Simulation summary

compound & symmetry & method & result \\
\hline
Sr2ScNbO6 & P21/c & Boltzmann equation in r2SCAN & fractional contribution of intermode tunnelling to κ_ph at room temperature from the phonon Boltzmann equation in r2SCAN 21.08 %; r2SCAN Boltzmann-transport lattice thermal conductivity anisotropy (highest/lowest direction) at room temperature 1.07; lattice thermal conductivity along the least conductive direction at room temperature (r2SCAN) 3.08 W/m-K; average frequency-normalised phonon linewidth at room temperature (Boltzmann transport, r2SCAN) 3.21 %; average lattice thermal conductivity at room temperature from the Boltzmann transport equation with r2SCAN 3.20 W/m-K \\
Mg2ZnTe2S & Cmc21 & Boltzmann equation in r2SCAN & fractional contribution of intermode tunnelling to κ_ph at room temperature from the phonon Boltzmann equation in r2SCAN 1.23 %; κ_L,max/κ_L,min (r2SCAN, 300 K) 1.13; lattice thermal conductivity along the least conductive direction at room temperature (r2SCAN) 6.38 W/m-K; mean relative phonon linewidth at room temperature (r2SCAN) 1.3 %; average lattice thermal conductivity at room temperature from the Boltzmann transport equation with r2SCAN 6.88 W/m-K \\
magnesium mercury zinc selenide Mg2HgZn2Se5 & I-4m2 & Boltzmann equation in r2SCAN & fractional contribution of intermode tunnelling to κ_ph at room temperature from the phonon Boltzmann equation in r2SCAN 4.64 %; r2SCAN Boltzmann-transport lattice thermal conductivity anisotropy (highest/lowest direction) at room temperature 2.74; r2SCAN BTE phonon thermal conductivity κ_ph in the direction of poorest heat conduction at room temperature 1.17 W/m-K; average frequency-normalised phonon linewidth at room temperature (Boltzmann transport, r2SCAN) 2.30 %; average lattice thermal conductivity at room temperature from the Boltzmann transport equation with r2SCAN 2.52 W/m-K; mean phonon thermal conductivity κ_ph at room temperature and 20 nm grain size calculated with the r2SCAN functional 1.41 W/m-K \\
ilmenite-type CdSnO3 & - & Boltzmann equation in r2SCAN & fractional contribution of intermode tunnelling to κ_ph at room temperature from the phonon Boltzmann equation in r2SCAN 2.86 %; r2SCAN Boltzmann-transport lattice thermal conductivity anisotropy (highest/lowest direction) at room temperature 1.44; r2SCAN BTE phonon thermal conductivity κ_ph in the direction of poorest heat conduction at room temperature 6.43 W/m-K; average frequency-normalised phonon linewidth at room temperature (Boltzmann transport, r2SCAN) 1.71 %; r2SCAN direction-averaged lattice thermal conductivity κ_L at room temperature 8.3 W/m-K \\
Cu2Ga2Te3S & C2 & Boltzmann equation in r2SCAN & fractional contribution of intermode tunnelling to κ_ph at room temperature from the phonon Boltzmann equation in r2SCAN 0.93 %; r2SCAN Boltzmann-transport lattice thermal conductivity anisotropy (highest/lowest direction) at room temperature 1.09; r2SCAN BTE phonon thermal conductivity κ_ph in the direction of poorest heat conduction at room temperature 6.93 W/m-K; average frequency-normalised phonon linewidth at room temperature (Boltzmann transport, r2SCAN) 1.51 %; r2SCAN direction-averaged lattice thermal conductivity κ_L at room temperature 7.16 W/m-K \\
PtAsP & P213 & Boltzmann equation in r2SCAN+rVV10 & fractional contribution of intermode tunnelling to κ_ph at room temperature from the phonon Boltzmann equation in r2SCAN 0.00 %; r2SCAN Boltzmann-transport lattice thermal conductivity anisotropy (highest/lowest direction) at room temperature 1.00; r2SCAN BTE phonon thermal conductivity κ_ph in the direction of poorest heat conduction at room temperature 49.42 W/m-K; average frequency-normalised phonon linewidth at room temperature (Boltzmann transport, r2SCAN) 0.20 %; direction-averaged lattice thermal conductivity κ_L at room temperature from dispersion-corrected r2SCAN 49.42 W/m-K \\
Ag2CuTaTe4 & P-42m & Boltzmann equation in r2SCAN & fractional contribution of intermode tunnelling to κ_ph at room temperature from the phonon Boltzmann equation in r2SCAN 1.49 %; κ_L,max/κ_L,min (r2SCAN, 300 K) 1.38; lattice thermal conductivity along the least conductive direction at room temperature (r2SCAN) 2.37 W/m-K; mean relative phonon linewidth at room temperature (r2SCAN) 2.5 %; average lattice thermal conductivity at room temperature from the Boltzmann transport equation with r2SCAN 2.67 W/m-K \\
calcium cadmium oxide CaCd3O4 & Cmmm & Boltzmann equation in r2SCAN & fractional contribution of intermode tunnelling to κ_ph at room temperature from the phonon Boltzmann equation in r2SCAN 5.00 %; r2SCAN Boltzmann-transport lattice thermal conductivity anisotropy (highest/lowest direction) at room temperature 1.36; r2SCAN BTE phonon thermal conductivity κ_ph in the direction of poorest heat conduction at room temperature 7.36 W/m-K; average frequency-normalised phonon linewidth at room temperature (Boltzmann transport, r2SCAN) 4.40 %; average lattice thermal conductivity at room temperature from the Boltzmann transport equation with r2SCAN 8.35 W/m-K; mean phonon thermal conductivity κ_ph at room temperature and 20 nm grain size calculated with the r2SCAN functional 2.9 W/m-K \\
CuHgSI & Pna21 & Boltzmann equation in r2SCAN & fractional contribution of intermode tunnelling to κ_ph at room temperature from the phonon Boltzmann equation in r2SCAN 31.89 %; r2SCAN Boltzmann-transport lattice thermal conductivity anisotropy (highest/lowest direction) at room temperature 1.42; r2SCAN BTE phonon thermal conductivity κ_ph in the direction of poorest heat conduction at room temperature 0.30 W/m-K; average frequency-normalised phonon linewidth at room temperature (Boltzmann transport, r2SCAN) 6.95 %; r2SCAN direction-averaged lattice thermal conductivity κ_L at room temperature 0.381 W/m-K \\
aluminum telluride AlTe & P63/mmc & Boltzmann equation in r2SCAN+rVV10 & fractional contribution of intermode tunnelling to κ_ph at room temperature from the phonon Boltzmann equation in r2SCAN 0.27 %; r2SCAN Boltzmann-transport lattice thermal conductivity anisotropy (highest/lowest direction) at room temperature 13.74; r2SCAN BTE phonon thermal conductivity κ_ph in the direction of poorest heat conduction at room temperature 1.75 W/m-K; average frequency-normalised phonon linewidth at room temperature (Boltzmann transport, r2SCAN) 0.51 %; average lattice thermal conductivity at room temperature from the Boltzmann transport equation with r2SCAN 16.65 W/m-K \\
Cu2ZnSnTe2Se2 & C2 & Boltzmann equation in r2SCAN+rVV10 & fractional contribution of intermode tunnelling to κ_ph at room temperature from the phonon Boltzmann equation in r2SCAN 1.49 %; average frequency-normalised phonon linewidth at room temperature (Boltzmann transport, r2SCAN) 1.88 % \\
SrGeSe2 & Pmc21 & Boltzmann equation in r2SCAN & fractional contribution of intermode tunnelling to κ_ph at room temperature from the phonon Boltzmann equation in r2SCAN 6.75 %; r2SCAN Boltzmann-transport lattice thermal conductivity anisotropy (highest/lowest direction) at room temperature 1.98; r2SCAN BTE phonon thermal conductivity κ_ph in the direction of poorest heat conduction at room temperature 1.27 W/m-K; average frequency-normalised phonon linewidth at room temperature (Boltzmann transport, r2SCAN) 2.30 %; average lattice thermal conductivity at room temperature from the Boltzmann transport equation with r2SCAN 1.88 W/m-K; mean phonon thermal conductivity κ_ph at room temperature and 20 nm grain size calculated with the r2SCAN functional 1.16 W/m-K \\